* Ti5NbC3 (space group P31m, no. 157): PET-OMAD-S (machine-learned potential) volume 13.1 Å3/atom